cubic tungsten (No. 223), I interstitial, preferred site, I with 9 neighboring W, host W displaced from regular lattice positions by r²SCAN => minimum I-W distance 2.42 Å, distance from I to the nearest ideal W lattice site (vacant) 0.92 Å